Calculated properties

Si2CGe in P3m1, (11-20) surface, 3.4 Å film; DFT (r2SCAN); VBM depth below vacuum: 4.66 eV